Simulation summary

| Crystal | Case | Method | Remark | Result |
|---|---|---|---|---|
| hydroxylated m-ZrO2(-111) at a bridging OH coverage of 4.5 nm⁻² | P atom (bonded to 3 O and C) of intact adsorbed BuPO3H2, coverage 0.75 per nm² | HSE06 ΔSCF on r²SCAN+rVV10 geometries | its lab check passed, but had no case like this; at best metastable, as a reacted form is lower | binding energy E_b of the phosphorus 2p3/2 level with respect to the vacuum level of the surface without adsorbates (calibrated to one measured line) 138.34 eV |
| clean W(110) surface | P atom (bonded to 3 H, and to W of the surface) of intact adsorbed PH3, coverage 0.88 per nm² | r²SCAN ΔSCF on r²SCAN+rVV10 geometries | its lab check passed, but had no case like this; at best metastable, as a reacted form is lower | binding energy of the P 2p3/2 photoemission line (zero at the Fermi level, calibrated using one measured line) 130.64 eV |
| bare InP(110) surface | surface P atom (bonded to H and 3 In; 0.4 Å below the adsorbate-free surface's top heavy atom) beside the adsorbed product of the step H2 → H* + H* (H2 dissociates at a bond to H), coverage 0.68 per nm² | PBEsol ΔSCF on r²SCAN+rVV10 geometries | its lab check passed, but had no case like this; the product may have lower forms | binding energy E_b of the phosphorus 2p3/2 level with respect to the vacuum level of the surface without adsorbates (calibrated to one measured line) 134.18 eV; E_B(P 2p3/2) − E_B(substrate P 2p3/2) 0.67 eV |